[harmonic transition-state theory on rev-vdW-DF2] dissociation of adsorbed Si2H6 into 2 adsorbed SiH3 on Mo(110) at a Cl precoverage of 5.3 nm⁻², surface cell area 1.12 nm² (remark: this method missed its lab check on clean surfaces' barriers; the layer rearranges into a higher form than its reference, and a lower one may exist): lg(k_rev/s⁻¹) at 300 °C, site-normalised, unit coverages = 1.7, decadic logarithm of the reactive sticking coefficient at 300 °C in the absence of blocking by the layer = 0.0